First-principles data

Crystal, Symmetry, Functional, Result
Au2Pt3, "P-3m1, trigonal", PBEsol, mean atomic volume 15.8 Å³/atom
Y2B2O4SeS, "Cm, monoclinic", r²SCAN, softest optical mode frequency at q = 0 (negative if unstable) 77.23 cm-1; average high-frequency dielectric constant 3.761; direction-averaged n(0) 1.940